DFT results

1. AgAlTe2 [No. 31], +1.6% biaxial strain in the (100) plane: r²SCAN+SOC computed lowest direct band-gap energy E_dir 0.339 eV; vs measured: unstrained AgAlTe2 (chalcopyrite, I-42d): band gap = 2.27 eV (direct)
2. MoO2I2 [Cc], on the lattice of MoO2Br2: HSE06 computed lowest direct band-gap energy E_dir 0.855 eV